First-principles data

Crystal  Space group  experimental value  Functional  B (HSE06) [GPa]  HSE06 shear modulus G [GPa]  E (HSE06) [GPa]
α-TeO2  P41212  bulk modulus = 44.92 GPa (tetragonal, 293 K, adiabatic, Hill average from single-crystal constants, ultrasonic pulse), shear modulus = 20.15 GPa (tetragonal, 298 K, Hill average from single-crystal constants, ultrasonic pulse), Young's modulus = 45 GPa  HSE  31  26  61